When magnesium orthosilicate (No. 12) (at 7.5 GPa) is calculated with rigid-ion Morse (force field), the enthalpy relative to the Pnma structure is 198.2 meV/atom.
When palladium monosilicide (No. 225) (at 1.5 GPa) is calculated with PET-OMat-S (machine-learned potential), the enthalpy relative to the Pnma structure is 415.8 meV/atom.